Simulation summary

RPBE gives substitutional scandium on the niobium site in NbSF2 in #123 (substitution level 1/8) (remark: doubtful: it includes the strain energy of another functional's geometry) a substitutional energy of -3.63 eV.

DFT-r2SCAN gives a neutral Hf-on-Ta antisite in HfTa2C3 in I4/mmm (30-atom cell) a DOS near EF (about ±0.4 eV) of 0.263 states/eV per atom.